First-principles data

Within scalar-relativistic r2SCAN, an isolated pair of neutral Co and Cs atoms (lowest electronic state found, the interaction energy over the bare nuclei's repulsion) (remark: not checked against measurements) is found to have a screening function of the repulsive pair potential at 0.7 Å of 0.0225, a screening function of the repulsive pair potential at 0.8 Å of 0.0155 and a screening function of the repulsive pair potential at 0.9 Å of 0.0105.
the isolated neutral Pt–Pt diatomic system (lowest state found, V(r)/(Z_1Z_2e²/4πε_0r)) was studied in scalar-relativistic r2SCAN (remark: not checked against measurements), where its screening function of the repulsive pair potential at 0.45 Å equals 0.0409, its screening function of the repulsive pair potential at 0.5 Å equals 0.0316, its screening function of the repulsive pair potential at 0.6 Å equals 0.0195, its screening function of the repulsive pair potential at 0.7 Å equals 0.0126, its screening function of the repulsive pair potential at 0.8 Å equals 0.00832 and its screening function of the repulsive pair potential at 0.9 Å equals 0.00556.